Simulation summary

Compound & Symmetry & System & Functional & Remark & Result \\
\hline
orthorhombic Rh$_3$Cu$_3$Ag & Cmcm & - & MACE-MPA-0 (machine-learned potential) & - & v$_t$ (polycrystal) 2.370 km s⁻¹; Debye temperature from elastic constants 329.0 K \\
rhombohedral Ba$_2$SrV$_2$O$_8$ & R-3m & - & revTPSS & - & theoretical bandgap energy 4.0 eV \\
rhombohedral Sc$_2$SbTe & R3m & (11-20) surface plane, d$_{slab}$ = 4.0 Å & PET-OMat-S (machine-learned potential) & - & surface energy 0.6 J/m^2 \\
Fr2KYBr6 (francium potassium yttrium bromide) & Fm-3m & (110) slab, 12.4 Å thick & SG4 & - & IP 6.1 eV \\
CoPd3Se6 & R-3 & - & rVV10 & - & average DOS within approximately ±0.4 eV of the Fermi level 0.561 states/eV per atom \\
Cd5B3O9F & Cm & neutral B vacancy (site 2 of 2), 36-atom cell & LDA & - & total magnetization of the cell 1 Bohr magnetons; highest spin moment of any atom 0.462 Bohr magnetons \\
tetragonal CsRbCa$_2$Bi$_2$ & P4mm & neutral missing cesium atom, supercell size: 24 atoms & HSE06 & - & theoretical widest gap in the density of states around E$_F$ 1.226 eV; highest spin moment of any atom 0.298 Bohr magnetons \\
Ag2AuVS4 & I-42m & (100) surface, 8.3 Å film & HSEsol+SOC & doubtful: this k-mesh is coarse for a metal & conduction band minimum below the vacuum level 5.5 eV \\
orthorhombic Pt$_2$Cu & Cmcm & (010) surface plane, d$_{slab}$ = 11.5 Å & PBEsol & - & work function 5.5 eV \\
CoCu2Al & R3m & (11-20) surface, 5.2 Å film & PBEsol & - & average DOS within approximately ±0.2 eV of the Fermi level 0.826 states/eV per atom; spin polarisation near the Fermi level -36.91 %; highest spin moment of any atom 1.502 Bohr magnetons \\
tetragonal Sr$_2$SnO$_4$ (strontium orthostannate) & P4$_2$/ncm & substitutional arsenic on the oxygen site (site 3 of 3), 1/16 substitution & PBEsol+D3(BJ) & doubtful: it includes the strain energy of another functional's geometry & ΔE$_{sub}$ 6.1 eV \\
monoclinic Sn$_4$Ge$_2$S$_3$Te$_3$ & Pm & substitutional antimony on the tellurium site (next to 6 Sn), 1/6 substitution & N12 & - & theoretical energy of the lowest unoccupied state relative to the highest occupied state 0.000 eV \\
NaAcPo2 & R-3m & - & HSE06 & - & atomic volume 39 Å³/atom \\
orthorhombic Mn$_2$Co$_3$Si & Cmmm & (010) surface plane, d$_{slab}$ = 11.9 Å & PBEsol & - & magnetic moment per atom 1.4 Bohr magnetons per atom \\
tetragonal ScAsTe & P4/nmm & (100) surface plane, d$_{slab}$ = 9.7 Å & r2SCAN+SOC & - & average DOS within approximately ±0.2 eV of the Fermi level 0.435 states/eV per atom \\
orthorhombic TiPt$_2$ & Immm & (010) surface plane, d$_{slab}$ = 5.7 Å & HSE06 & - & theoretical bandgap energy 0.0 eV \\